{"compound": "m-hafnia", "system": "C(O), on O bonded to 4 Hf at 2.20 Å on average, magnetization 1 μB per cell at charge -1 and 0 μB per cell at charge -2", "method": "r²SCAN + one-dimensional multiphonon theory with HSE06 coupling", "remark": "one charge is never the lowest (negative U); such values missed their lab check badly, and real capture can be far faster", "electron capture cross-section σ_n at 300 K via direct multiphonon emission, defect charge q = -1 before capture [cm²]": 3.7e-22}